Simulation summary

| Compound | Symmetry | Method | Rigidity modulus [GPa] | Young's modulus of elasticity [GPa] |
|---|---|---|---|---|
| K2Zn2ZrS5 | C2/m | DFT-r2SCAN | 21 | 52 |